DFT results

| Crystal | Space group | Case | Functional | Remark | Result |
|---|---|---|---|---|---|
| β-Si3N4 | P63/m | Pd on Si's site, charge -2, spin 1, about Cs symmetry, nucleus: N with 3 Si at 1.74 to 1.76 Å, 3.0 Å from the atom with the most spin | r2SCAN on HSE06 geometries | in a test radical the isotropic part was over 25% off the all-electron value | isotropic ¹⁴N hyperfine coupling a 2.94 MHz; axial ¹⁴N hyperfine coupling b (A∥ = a + 2b) 0.94 MHz |
| OH substituting for Te in freestanding monolayer 2H-WTe2 | - | - | r2SCAN+rVV10+SOC | the same atoms are lower as another defect; such values missed their lab check | transition level above valence band (+1/0) 0.22 eV; transition level below conduction band (+1/0) 0.64 eV; transition level relative to the vacuum level (+1/0) -4.37 eV; transition level above valence band (0/-1) 1.01 eV; transition level below conduction band (0/-1) -0.15 eV; transition level relative to the vacuum level (0/-1) -3.58 eV |
| the reaction Rh(C2H4)2(acac)* + O* → Rh(CH3C(O)CHC(CH2)O)(C2H4)2* + OH* on Rh(111) precovered with 7.6 O per nm² | - | 1.57 nm² cell, acac: acetylacetonate | rev-vdW-DF2 | this method missed its lab check on clean surfaces' barriers; the layer has a lower arrangement that the search missed; the layer rearranges into a higher form than its reference, and a lower one may exist; the search may have missed a lower arrangement of the layer; it binds differently on the clean surface; the clean surface's cell may differ in width | energy of the transition state less that on the clean surface, both relative to the gas 1.94 eV |
| gas-phase ligand exchange between Ni(acac)2 and SiH2I2 yielding Ni(acac)I and SiH2IOC(CH3)(CHC(CH3)(O)) | - | acac: acetylacetonate | r2SCAN-D4//ωB97X-D3(BJ) | not checked against measurements; a ground state's spin is unsure | activation enthalpy at 298 K (from separated reactants, triplet path) 9.2 kJ/mol |
| CoSi2 | Fm-3m | randomly placed Sb atoms on Si sites, 12.1 per 100 lattice sites, or 18% of the Si sites | GGA-PBEsol | - | density 5.99 g/cm³; volume change from the perfect crystal with as many sites (uncertain by 0.5 points or more) 10.1 % |
| amorphous In-Ga-Zn oxide (In:Ga:Zn = 2:1:3) | - | O atom (bonded to 1 In and 3 Zn at 1.90 to 2.19 Å), defect-free, quenched sample 5 | r²SCAN | such values missed their lab check; a learned potential made the glass | quadrupole coupling C_Q of ¹⁷O 3.75 MHz; field-gradient asymmetry η 0.23 |
| amorphous In-Ga mixed oxide with a molar In-to-Ga ratio of 1:2 | - | O atom (bonded to 1 In and 2 Ga; 2.97 Å from the defect) at interstitial H (charge -1; as a hydroxyl; nearest metals Ga at 2.4 Å, Ga at 2.5 Å, Ga at 2.8 Å, In at 2.9 Å and In at 3.2 Å) | HSE06 on r2SCAN geometries | such values missed their lab check; a learned potential made the glass; metals trap two of the electrons, and in HSE06 such forms are almost never as stable as charge +1; includes a lasting rearrangement of the glass | quadrupole coupling C_Q of ¹⁷O 4.80 MHz |
| NbSi2 (niobium disilicide) | No. 180 | - | PBEsol + non-self-consistent spin-orbit coupling on rescaled r2SCAN geometries | not checked against measurements | bulk ballistic conductance per area at 300 K (along [11-2-3]) 0.377 ×10¹⁵ S/m² |
| the gas-phase reaction cyclo[CH2CH2CHCHCHCHCHCH] → cyclo[CH2CHCHCHCHCHCHCH] + H | - | - | ωB97M-V//PBE0-D3(BJ) | - | reaction enthalpy at 298 K 241.5 kJ/mol |
| amorphous In-Ga-Zn-O (In:Ga:Zn = 5:1:6) | - | O atom (bonded to 2 In and 1 Zn at 1.91 to 2.12 Å), no defects, quench #7 | r²SCAN | such values missed their lab check; a learned potential made the glass | quadrupole coupling C_Q of ¹⁷O 5.31 MHz; field-gradient asymmetry η 0.22 |
| initially unpassivated ruthenium (10-10) surface with chlorine adsorbed to an areal density of 13.1 atoms/nm² | - | surface unit cell of 0.92 nm² | r2SCAN+rVV10 | a rebuilt layer, which a real surface needn't reach; r2SCAN+rVV10's magnetism here may be an artefact | mean Bader charge before the modification (lifted surface Ru bonded to 5 Cl of the added atoms) -0.04 e; mean Bader charge after the modification (lifted surface Ru bonded to 5 Cl of the added atoms) 1.40 e |
| boundary diffusion of Bi in fcc Cu along the Σ11 (113)[1-10] symmetric tilt boundary | - | - | GGA-PBEsol | the same calculation in r2SCAN missed its lab check | segregation energy from its most stable site in bulk Cu (negative if bound) -0.60 eV |